Computed values

Crystal, Case, Method, Remark, Ea relative to separately adsorbed reactants [eV]
surface reaction Si2H6_ads + Br_ads → SiH3SiH2_ads + HBr_ads on Si-terminated C54-TiSi2(111), -, rev-vdW-DF2, this method missed its lab check, 1.05
*WF6 + *SiI3 → *WF5 + *SiFI3 on Si-terminated tetragonal-phase WSi2(112), -, rev-vdW-DF2, this method missed its lab check; DFT didn't follow the whole path; further bonds break past the saddle, 0.87
reaction RuF5* + Si* → RuF4* + SiF* on Ru/Si-terminated CsCl-type RuSi(110), -, r²SCAN+rVV10//rev-vdW-DF2, "the same calculation in rev-vdW-DF2 missed its lab check; the barrier may be too low, as DFT didn't follow the whole path", 0.80
reaction Ru(C2H5)Cp(CO)2* + O* → Ru(cyclo[CCHCHCHCH])(C2H5)(CO)2* + OH* on Ru(0001) precovered with 7.5 O per nm², 1.59 nm² cell, optB88-vdW//rev-vdW-DF2, the same calculation in rev-vdW-DF2 missed its lab check on clean surfaces' barriers; an adsorbed state may be short-lived; a lower minimum lies just before the saddle, 0.53
the reaction MoCl5* + Si* → MoCl4* + SiCl* on Si-terminated tetragonal MoSi2(112), -, r²SCAN+rVV10//rev-vdW-DF2, "the same calculation in rev-vdW-DF2 missed its lab check; the surface itself rearranges; a lower path, on which other bonds change too, may exist; further bonds break past the saddle", 0.73
reaction Ir(MeCp)(chd)* + O* → Ir(chd)* + cyclo[C(CH3)(O)CHCHCHCH]* on Ir(111), "chd: 1,3-cyclohexadiene", RPBE//rev-vdW-DF2, "the path may rise further; only an estimate, as no saddle converged", 0.90
elementary step MoCl4* + B* ⟶ MoCl3* + BCl* on B-precovered Mo(110) at 23.2 B per nm², 1.12 nm² cell, optB88-vdW//rev-vdW-DF2, "the same calculation in rev-vdW-DF2 missed its lab check on clean surfaces' barriers; an adsorbed state may be short-lived; the barrier may be too high, as the path starts above the reactants' lowest state", 0.92
Al(CH3)2* + WOCl4* → Al(CH3)2Cl* + WOCl3* on W(110), -, RPBE//rev-vdW-DF2, "the saddle is only one stage's, and another may be higher; the barrier may be too low, as DFT didn't follow the whole path; DFT didn't follow the whole path", 0.47
reaction TaCl* + H* → Ta* + HCl* on Al-terminated Al3Ta(110), -, RPBE//rev-vdW-DF2, a lower minimum lies just before the saddle; the top lies below the separated reactants or products, 1.98
reaction SiBr* + H* → HBr* + Si* on Si-terminated TiSi(210) (axes b < c < a), -, RPBE//rev-vdW-DF2, "only an estimate, as no saddle converged", 1.09
"H transfer from adsorbed CH3OH to adsorbed acac, giving Hacac* + CH3O*, on Rh(111)", "Hacac: acetylacetone (enol), acac: acetylacetonate", rev-vdW-DF2, this method missed its lab check; a lower minimum lies just before the saddle, 0.21
the reaction Ti(CH3CH(CH2)CH3)Br3* + H* → TiBr3* + CH3CH(CH3)CH3* on Al-terminated γ-TiAl(110), -, RPBE//rev-vdW-DF2, a much lower path may exist, 1.06